crystal	case	functional	remark	result
α-cristobalite SiO2(101) with 4.9 single silanols per nm²	band of the antisymmetric deformation of CH3 bonded to Al (4 modes per cell) at the reacting site after the step O-SiMe3* + AlMe3 → O-AlMe2* + SiMe4 (earlier: SiMe3(NMe2) binds at O-H and loses NMe2 as HNMe2), 1.6 nm² cell	DFT-PBEsol	not checked against measurements; the product may have lower forms; rough, from few k-points	IIR per cell (in-plane, x + y) 11 km/mol
OH-covered monoclinic HfO2(-111) (2.3 terminal OH nm⁻², 2.3 bridging OH nm⁻²)	band of the torsion of OH bonded to Hf (one mode per cell) at the reacting site before the step O-H* + ZrCl4 → O-ZrCl3* + HCl, supercell cross-section 1.3 nm²	rev-vdW-DF2	not checked against measurements	infrared intensity per cell for polarization perpendicular to the surface 24 km/mol
Si(001)-2×1 surface without adsorbates	band of the Si-Cl stretch of Cl bonded to Si (one mode per cell) at the reacting site after the step SiH3Cl(g) → SiH2Cl* + H* (at the two atoms of one dimer (bare Si and bare Si)), supercell cross-section 2.4 nm²	r2SCAN+rVV10	not checked against measurements; the product may have lower forms	infrared intensity per cell for polarization perpendicular to the surface 5.9 km/mol
amorphous InGaZnO4 with a surface OH density of 6.9 nm⁻²	band of the O-H stretch of hydrogen-bonded OH bonded to Si (one mode per cell) at the reacting site after the step O-SiH2(NEt2)* + H2O → O-SiH2(OH)* + HNEt2 (earlier: SiH2(NEt2)2 binds at O-H and loses NEt2 as HNEt2), supercell cross-section 1.2 nm²	r2SCAN+rVV10	not checked against measurements; one small patch, and a learned potential made the glass; the product may have lower forms	infrared intensity per cell for polarization perpendicular to the surface 17 km/mol